{"formula": "α-cristobalite SiO2(101) surface with 4.9 single silanol groups per nm²", "case": "band of the bend of CH bonded to two C (the 5th highest in wavenumber of 8 such; one mode per cell) at the reacting site after the step O-H* + SiPh(OMe)3 → O-SiPh(OMe)2* + MeOH, 1.6 nm² cell", "xc": "rev-vdW-DF2", "remark": "not checked against measurements; the product may have lower forms", "surface-normal component of the infrared intensity per cell [km/mol]": 0.0}